NiTiSi2 [P4/mmm, #123] was studied in MACE-MPA-0 (machine-learned potential), where its second-order elastic constant C44 equals 69.78 GPa. SnSi3C2Ge2 [P3m1, #156] was studied in MACE-MPA-0 (machine-learned potential), where its second-order elastic constant C44 equals 2.77 GPa. Within PET-OMat-S (machine-learned potential), MoTaN2 [P-6m2, #187] is found to have a second-order elastic constant C44 of 160.9 GPa, a ν_H of 0.279, a polycrystalline longitudinal sound velocity of 7.062 km s⁻¹, a S-wave velocity of the polycrystalline material of 3.911 km s⁻¹ and an elastic Debye temperature θ_D of 591.3 K. Within PBE, InBNP [P3m1, #156] is found to have a second-order elastic constant C44 of 48.20 GPa, a ν_H of 0.254, a polycrystalline longitudinal sound velocity of 6.672 km s⁻¹, a S-wave velocity of the polycrystalline material of 3.833 km s⁻¹ and an elastic Debye temperature θ_D of 524.3 K. Within PET-OMat-S (machine-learned potential), MoNb2O6 [P4_2/mnm, #136] (remark: doubtful: it relaxed to a cell whose proportions differ from the given one's by over 8%) is found to have a second-order elastic constant C44 of 61.14 GPa, a ν_H of 0.342, a polycrystalline longitudinal sound velocity of 7.043 km s⁻¹, a S-wave velocity of the polycrystalline material of 3.448 km s⁻¹ and an elastic Debye temperature θ_D of 497.1 K. AlGaN2 [P3m1, #156] was studied in PET-MAD-S 1.6+D3(BJ) (machine-learned potential), where its second-order elastic constant C44 equals 103.1 GPa, its ν_H equals 0.251, its empirical Vickers hardness estimate equals 17.86 GPa, its polycrystalline longitudinal sound velocity equals 8.616 km s⁻¹, its S-wave velocity of the polycrystalline material equals 4.968 km s⁻¹ and its elastic Debye temperature θ_D equals 742.9 K. Heusler Pd2LiGe [Fm-3m, #225] was studied in PBEsol, where its second-order elastic constant C44 equals 75.14 GPa and its ν_H equals 0.414. NbSiC2 [P6_3mc, #186] was studied in PET-OMAD-S (machine-learned potential), where its second-order elastic constant C44 equals 47.49 GPa. Within SevenNet-0 (machine-learned potential), LaScAl2O6 [P-3m1] is found to have a second-order elastic constant C44 of 113.7 GPa. PbSi5C4Ge2 [R3] was studied in MACE-MPA-0 (machine-learned potential), where its second-order elastic constant C44 equals 30.26 GPa, its ν_H equals 0.327, its polycrystalline longitudinal sound velocity equals 5.418 km s⁻¹, its S-wave velocity of the polycrystalline material equals 2.746 km s⁻¹ and its elastic Debye temperature θ_D equals 372.0 K. Within SevenNet-0 (machine-learned potential), In4C3 [R-3m, #166] is found to have a second-order elastic constant C44 of 42.37 GPa, a ν_H of 0.332, a polycrystalline longitudinal sound velocity of 5.340 km s⁻¹, a S-wave velocity of the polycrystalline material of 2.676 km s⁻¹ and an elastic Debye temperature θ_D of 349.9 K. BiLiO3 [R-3c, #167] was studied in MACE-MPA-0 (machine-learned potential), where its second-order elastic constant C44 equals 55.78 GPa, its ν_H equals 0.292, its polycrystalline longitudinal sound velocity equals 4.955 km s⁻¹, its S-wave velocity of the polycrystalline material equals 2.683 km s⁻¹ and its elastic Debye temperature θ_D equals 384.2 K. PbMgCa2Ge2 [P-4m2, #115] was studied in PBE, where its second-order elastic constant C44 equals 9.58 GPa. Sc2GaInN4 [P-42m, #111] (at the lattice parameters of InGaAl2N4) was studied in SevenNet-l3i5+D3(BJ) (machine-learned potential), where its second-order elastic constant C44 equals 42.03 GPa. Within PET-OMAD-S+D3(BJ) (machine-learned potential), tetragonal ZrO2 is found to have a second-order elastic constant C44 of 52.04 GPa, a ν_H of 0.294, a polycrystalline longitudinal sound velocity of 7.071 km s⁻¹, a S-wave velocity of the polycrystalline material of 3.818 km s⁻¹ and an elastic Debye temperature θ_D of 572.9 K. Measurements on ZrO2 (P42/nmc) find a Poisson's ratio of 0.32 (tetragonal, ceramic). Measurements on ZrO2 (phase not stated) find a longitudinal speed of sound of 7.02 km/s (ceramic, sample density 5.70 g/cm3) and a transverse speed of sound of 3660 m/s (ceramic, sample density 5.70 g/cm3). ScYN2 [I4_1/amd, #141] was studied in PBEsol, where its second-order elastic constant C44 equals 133.2 GPa, its ν_H equals 0.206, its polycrystalline longitudinal sound velocity equals 8.394 km s⁻¹, its S-wave velocity of the polycrystalline material equals 5.108 km s⁻¹ and its elastic Debye temperature θ_D equals 718.7 K.